First-principles data

1. gaseous ZnEt(OH), name: ethyl(hydroxo)zinc: ωB97M-V//ωB97X-D3(BJ) C 2p weight in the hole orbital created by vertical ionization 58 %, O 2p weight in the hole orbital created by vertical ionization 17 %, H 1s weight in the hole orbital created by vertical ionization 11 %, Zn 4s weight in the hole orbital created by vertical ionization 9 %, rms radius of the orbital vacated by ionization without geometry relaxation 1.9 Å
2. gaseous BMe2(OMe), name: methoxydimethylborane: ωB97M-V//ωB97X-D3(BJ) C 2p weight in the hole orbital created by vertical ionization 49 %, O 2p weight in the hole orbital created by vertical ionization 26 %, B 2p weight in the hole orbital created by vertical ionization 9 %, H 1s weight in the hole orbital created by vertical ionization 8 %, rms radius of the orbital vacated by ionization without geometry relaxation 1.8 Å
3. gaseous AlMe2(nBu), name: butyldimethylaluminium: ωB97M-V//ωB97X-D3(BJ) C 2p weight in the hole orbital created by vertical ionization 73 %, H 1s weight in the hole orbital created by vertical ionization 12 %, Al 3p weight in the hole orbital created by vertical ionization 9 %, C 2s weight in the hole orbital created by vertical ionization 4 %, rms radius of the orbital vacated by ionization without geometry relaxation 2.0 Å
4. gaseous RhCp(CO)(SMe2), name: carbonyl(cyclopentadienyl)(dimethyl sulfide)rhodium: ωB97M-V//ωB97X-D3(BJ) C 2p weight in the hole orbital created by vertical ionization 50 %, Rh 4d weight in the hole orbital created by vertical ionization 40 %, O 2p weight in the hole orbital created by vertical ionization 5 %, rms radius of the orbital vacated by ionization without geometry relaxation 2.0 Å
5. gaseous PhNMe2, name: N,N-dimethylaniline: ωB97M-V//ωB97X-D3(BJ) C 2p weight in the hole orbital created by vertical ionization 54 %, N 2p weight in the hole orbital created by vertical ionization 37 %, H 1s weight in the hole orbital created by vertical ionization 8 %, rms radius of the orbital vacated by ionization without geometry relaxation 2.2 Å
6. gaseous C7F8, name: octafluorotoluene: ωB97M-V//ωB97X-D3(BJ) C 2p weight in the hole orbital created by vertical ionization 72 %, F 2p weight in the hole orbital created by vertical ionization 24 %, ionized-orbital character not attributable to occupied free-atom shells (vertical ionization) 5 %, rms radius of the orbital vacated by ionization without geometry relaxation 1.9 Å
7. gaseous Al(allyl)3, name: tris(allyl)aluminium: ωB97M-V//ωB97X-D3(BJ) C 2p weight in the hole orbital created by vertical ionization 88 %, Al 3p weight in the hole orbital created by vertical ionization 5 %, rms radius of the orbital vacated by ionization without geometry relaxation 3.0 Å
8. gaseous ZnMe(CH2SiMe3), name: methyl(trimethylsilylmethyl)zinc: ωB97M-V//ωB97X-D3(BJ) C 2p weight in the hole orbital created by vertical ionization 87 %, C 2s weight in the hole orbital created by vertical ionization 4 %, ionized-orbital character not attributable to occupied free-atom shells (vertical ionization) 4 %, rms radius of the orbital vacated by ionization without geometry relaxation 2.3 Å
9. gaseous TiCp(OH)3, name: (cyclopentadienyl)trihydroxotitanium: ωB97M-V//ωB97X-D3(BJ) C 2p weight in the hole orbital created by vertical ionization 78 %, O 2p weight in the hole orbital created by vertical ionization 11 %, Ti 3d weight in the hole orbital created by vertical ionization 8 %, rms radius of the orbital vacated by ionization without geometry relaxation 1.9 Å
10. gaseous CuCp(CO), name: carbonyl(cyclopentadienyl)copper: ωB97M-V//ωB97X-D3(BJ) C 2p weight in the hole orbital created by vertical ionization 86 %, Cu 3d weight in the hole orbital created by vertical ionization 10 %, rms radius of the orbital vacated by ionization without geometry relaxation 1.9 Å
11. gaseous BiPh3, name: triphenylbismuth: ωB97M-V//ωB97X-D3(BJ) C 2p weight in the hole orbital created by vertical ionization 42 %, Bi 6p weight in the hole orbital created by vertical ionization 42 %, Bi 6s weight in the hole orbital created by vertical ionization 10 %, rms radius of the orbital vacated by ionization without geometry relaxation 2.5 Å
12. gaseous Si(vinyl)4, name: tetravinylsilane: ωB97M-V//ωB97X-D3(BJ) C 2p weight in the hole orbital created by vertical ionization 90 %, rms radius of the orbital vacated by ionization without geometry relaxation 2.3 Å